According to PBEsol, Co<sub>2</sub>PtNi<sub>2</sub>Al<sub>5</sub> (No. 99) has a mean atomic volume of 12.1 Å³ per atom.